Calculated properties

With r²SCAN+rVV10, we obtain for the reaction H2O(g) → OH* + H* (dissociative adsorption) at neighbouring atoms of two dimers in one row (bare Ge and bare Ge) on clean Ge(001)-(2×1) (lateral cell area of 2.56 nm²) a formed O-Ge bond length in the final state (FS) of 1.81 Å and a formed H-Ge bond length in the final state (FS) of 1.54 Å.